With r2SCAN meta-GGA, we obtain for barium pyrovanadate (Ba2V2O7) (No. 12) a mean atomic volume of 18.3 A^3/atom.

Calculations on W3Ta2Ti (No. 123) with PET-OMAD-S (machine-learned potential) (remark: without LO-TO splitting) yield a top zone-centre optical mode of 265 1/cm.

Calculations on NbZrHfN3 (No. 186) with OFR2 yield a D(E) averaged from about 0.4 eV below to about 0.4 eV above EF of 0.237 states/eV per atom.

With r2SCAN+SOC, we obtain for Sn2AuSb (No. 12) a D(E) averaged from about 0.4 eV below to about 0.4 eV above EF of 0.421 states/eV per atom.

With r2SCAN meta-GGA, we obtain for AlCoFeTi (No. 216) a ΔHf of -0.49 eV per atom.

Calculations on ordered Ge0.5Si0.5O2 (No. 65) with evGW0@r2SCAN yield a calculated energy band gap of 6.35 eV.

Calculations on InAuNi2 (No. 123) with optB88-vdW yield a D(E) averaged from about 0.2 eV below to about 0.2 eV above EF of 0.331 states/eV per atom.

With HSE06 hybrid DFT, we obtain for MoRh2 (Immm) (remark: without LO-TO splitting) a top zone-centre optical mode of 223 1/cm.